{"compound": "intermetallic TaAl", "space_group": "I41/amd", "method": "DFT-PBEsol", "(ρλ)_ab [10⁻¹⁶ Ω m²]": 14.70, "ρ_0λ along c [10⁻¹⁶ Ω m²]": 7.040}
{"compound": "intermetallic RhCu2", "space_group": "P-3m1", "method": "optB88-vdW", "(ρλ)_ab [10⁻¹⁶ Ω m²]": 6.679, "ρ_0λ along c [10⁻¹⁶ Ω m²]": 8.375}
{"compound": "ScZrP", "space_group": "P4/nmm", "method": "DFT-PBEsol", "(ρλ)_ab [10⁻¹⁶ Ω m²]": 10.96, "ρ_0λ along c [10⁻¹⁶ Ω m²]": 21.05, "Poisson's ratio (Voigt–Reuss–Hill average)": 0.288, "longitudinal sound velocity v_l (polycrystalline) [km s⁻¹]": 6.105, "polycrystalline shear wave velocity [km s⁻¹]": 3.329, "Debye temperature from elastic constants [K]": 418.7}
{"compound": "intermetallic ZrRuCu2", "space_group": "P4/mmm", "method": "DFT-r2SCAN", "(ρλ)_ab [10⁻¹⁶ Ω m²]": 30.61, "ρ_0λ along c [10⁻¹⁶ Ω m²]": 38.45}
{"compound": "InSnO2", "space_group": "R-3m", "method": "DFT-PBEsol", "(ρλ)_ab [10⁻¹⁶ Ω m²]": 13.46, "ρ_0λ along c [10⁻¹⁶ Ω m²]": 103.6, "Poisson's ratio (Voigt–Reuss–Hill average)": 0.338, "longitudinal sound velocity v_l (polycrystalline) [km s⁻¹]": 4.979, "polycrystalline shear wave velocity [km s⁻¹]": 2.462, "Debye temperature from elastic constants [K]": 328.3}
{"compound": "Ca2RhCuN", "space_group": "P4/mmm", "method": "DFT-PBEsol", "(ρλ)_ab [10⁻¹⁶ Ω m²]": 35.99, "ρ_0λ along c [10⁻¹⁶ Ω m²]": 6.794, "Poisson's ratio (Voigt–Reuss–Hill average)": 0.273, "longitudinal sound velocity v_l (polycrystalline) [km s⁻¹]": 5.476, "polycrystalline shear wave velocity [km s⁻¹]": 3.060, "Debye temperature from elastic constants [K]": 386.6}
{"compound": "Ti2AlC", "space_group": "R3m", "method": "DFT-PBEsol", "(ρλ)_ab [10⁻¹⁶ Ω m²]": 13.17, "ρ_0λ along c [10⁻¹⁶ Ω m²]": 89.15, "total-energy difference E − E_P63/mmc [meV per atom]": 21.71}
{"compound": "intermetallic SrAuNiZn", "space_group": "R3m", "method": "DFT-r2SCAN", "(ρλ)_ab [10⁻¹⁶ Ω m²]": 11.11, "ρ_0λ along c [10⁻¹⁶ Ω m²]": 37.14}
{"compound": "SrAg2GaGe (strontium silver gallium germanide)", "space_group": "I4mm", "method": "DFT-PBEsol", "(ρλ)_ab [10⁻¹⁶ Ω m²]": 16.62, "ρ_0λ along c [10⁻¹⁶ Ω m²]": 10.23, "Poisson's ratio (Voigt–Reuss–Hill average)": 0.319, "longitudinal sound velocity v_l (polycrystalline) [km s⁻¹]": 3.894, "polycrystalline shear wave velocity [km s⁻¹]": 2.007, "Debye temperature from elastic constants [K]": 242.6}
{"compound": "Ag", "system": "under biaxial strain of +3% in the (111) plane", "method": "optB88-vdW", "(ρλ)_ab [10⁻¹⁶ Ω m²]": 8.996, "ρ_0λ along c [10⁻¹⁶ Ω m²]": 8.651, "average in-plane stress (tensile positive) [GPa]": 4.357}
{"compound": "Zr2N (zirconium nitride)", "space_group": "R-3m", "method": "SOGGA", "(ρλ)_ab [10⁻¹⁶ Ω m²]": 11.05, "ρ_0λ along c [10⁻¹⁶ Ω m²]": 9.211}
{"compound": "Si3C", "space_group": "P3m1", "system": "pressurized to 15 GPa", "method": "DFT-PBEsol", "(ρλ)_ab [10⁻¹⁶ Ω m²]": 8.636, "ρ_0λ along c [10⁻¹⁶ Ω m²]": 12.97}
{"compound": "intermetallic BaCu2Ni", "space_group": "R3m", "system": "same cell size and shape as BaIr2Ni", "method": "DFT-r2SCAN", "(ρλ)_ab [10⁻¹⁶ Ω m²]": 10.82, "ρ_0λ along c [10⁻¹⁶ Ω m²]": 34.21}
{"compound": "LaAuAgGe2 (lanthanum gold silver germanide)", "space_group": "I-4m2", "method": "DFT-PBEsol", "(ρλ)_ab [10⁻¹⁶ Ω m²]": 19.56, "ρ_0λ along c [10⁻¹⁶ Ω m²]": 16.17, "Poisson's ratio (Voigt–Reuss–Hill average)": 0.299, "longitudinal sound velocity v_l (polycrystalline) [km s⁻¹]": 4.083, "polycrystalline shear wave velocity [km s⁻¹]": 2.185, "Debye temperature from elastic constants [K]": 266.6}
{"compound": "Y2AsTe", "space_group": "R3m", "method": "DFT-r2SCAN", "(ρλ)_ab [10⁻¹⁶ Ω m²]": 17.93, "ρ_0λ along c [10⁻¹⁶ Ω m²]": 91.49}
{"compound": "Ba2SrInN (barium strontium indium nitride)", "space_group": "P4/mmm", "method": "DFT-PBEsol", "(ρλ)_ab [10⁻¹⁶ Ω m²]": 18.03, "ρ_0λ along c [10⁻¹⁶ Ω m²]": 13.96, "Poisson's ratio (Voigt–Reuss–Hill average)": 0.290, "longitudinal sound velocity v_l (polycrystalline) [km s⁻¹]": 3.312, "polycrystalline shear wave velocity [km s⁻¹]": 1.802, "Debye temperature from elastic constants [K]": 189.5}
{"compound": "intermetallic ZrMoRu", "space_group": "I4mm", "system": "same cell size and shape as ZrTaRu", "method": "DFT-PBEsol", "(ρλ)_ab [10⁻¹⁶ Ω m²]": 8.233, "ρ_0λ along c [10⁻¹⁶ Ω m²]": 10.94}
{"compound": "intermetallic Rh2PdAl", "space_group": "I4/mmm", "system": "same cell size and shape as Rh2PdSn", "method": "DFT-r2SCAN", "(ρλ)_ab [10⁻¹⁶ Ω m²]": 9.635, "ρ_0λ along c [10⁻¹⁶ Ω m²]": 12.07}
{"compound": "Ir", "system": "under biaxial strain of +1.6% in the (111) plane", "method": "DFT-r2SCAN", "(ρλ)_ab [10⁻¹⁶ Ω m²]": 3.720, "ρ_0λ along c [10⁻¹⁶ Ω m²]": 3.914, "energy relative to the unstrained structure [meV per atom]": 17.43, "average in-plane stress (tensile positive) [GPa]": 11.84}
{"compound": "Sc2InC (scandium indium carbide)", "space_group": "R-3m", "method": "DFT-PBEsol", "(ρλ)_ab [10⁻¹⁶ Ω m²]": 17.85, "ρ_0λ along c [10⁻¹⁶ Ω m²]": 100.5}
{"compound": "intermetallic RhZn2Ga", "space_group": "P4/mmm", "method": "DFT-r2SCAN", "(ρλ)_ab [10⁻¹⁶ Ω m²]": 8.113, "ρ_0λ along c [10⁻¹⁶ Ω m²]": 8.067}
{"compound": "In2NAs", "space_group": "R3m", "method": "DFT-r2SCAN", "(ρλ)_ab [10⁻¹⁶ Ω m²]": 49.01, "ρ_0λ along c [10⁻¹⁶ Ω m²]": 104.2}
{"compound": "Pt", "space_group": "Fm-3m", "system": "+1.5% biaxial strain in the (111) plane", "method": "DFT-PBEsol", "(ρλ)_ab [10⁻¹⁶ Ω m²]": 3.788, "ρ_0λ along c [10⁻¹⁶ Ω m²]": 3.158, "energy relative to the unstrained structure [meV per atom]": 6.539, "average in-plane stress (tensile positive) [GPa]": 4.746}
{"compound": "Mo2Zn", "space_group": "P-3m1", "method": "DFT (LDA)", "(ρλ)_ab [10⁻¹⁶ Ω m²]": 11.60, "ρ_0λ along c [10⁻¹⁶ Ω m²]": 15.95}
{"compound": "GeAs", "space_group": "I4mm", "method": "DFT-r2SCAN", "(ρλ)_ab [10⁻¹⁶ Ω m²]": 8.306, "ρ_0λ along c [10⁻¹⁶ Ω m²]": 86.35}
{"compound": "intermetallic HfLiNi", "space_group": "I4mm", "method": "r2SCAN+rVV10", "(ρλ)_ab [10⁻¹⁶ Ω m²]": 14.73, "ρ_0λ along c [10⁻¹⁶ Ω m²]": 19.29}
{"compound": "CdZr2N (cadmium zirconium nitride)", "space_group": "R-3m", "system": "same cell size and shape as MgZr2N", "method": "DFT-r2SCAN", "(ρλ)_ab [10⁻¹⁶ Ω m²]": 12.89, "ρ_0λ along c [10⁻¹⁶ Ω m²]": 18.30}
{"compound": "WTiC2 (tungsten titanium carbide)", "space_group": "R-3m", "method": "DFT-PBEsol", "(ρλ)_ab [10⁻¹⁶ Ω m²]": 8.924, "ρ_0λ along c [10⁻¹⁶ Ω m²]": 12.84}
{"compound": "intermetallic Hf2MoPt", "space_group": "P4/mmm", "method": "DFT-r2SCAN", "(ρλ)_ab [10⁻¹⁶ Ω m²]": 9.939, "ρ_0λ along c [10⁻¹⁶ Ω m²]": 17.45}
{"compound": "intermetallic TaRhRu2", "space_group": "I-4m2", "method": "DFT-r2SCAN", "(ρλ)_ab [10⁻¹⁶ Ω m²]": 6.680, "ρ_0λ along c [10⁻¹⁶ Ω m²]": 7.810}
{"compound": "RhPdZnGe (rhodium palladium zinc germanide)", "space_group": "P4mm", "method": "r2SCAN+D3(BJ)-ATM", "(ρλ)_ab [10⁻¹⁶ Ω m²]": 10.49, "ρ_0λ along c [10⁻¹⁶ Ω m²]": 20.32}
{"compound": "intermetallic PdAg", "space_group": "P-6m2", "method": "BEEF-vdW", "(ρλ)_ab [10⁻¹⁶ Ω m²]": 8.642, "ρ_0λ along c [10⁻¹⁶ Ω m²]": 13.88, "energy relative to the CuPt-type phase [meV per atom]": 8.07}